Simulation summary

Q: What does r2SCAN+D3(BJ) give for Al2As2In3Sb3 in R3m?
A: The V/N is 30 A^3/atom.

Task: estimate the MACE-MPA-0 (machine-learned potential) result for InB5P3Sb3 in P3m1.
Answer: V/N 18 A^3/atom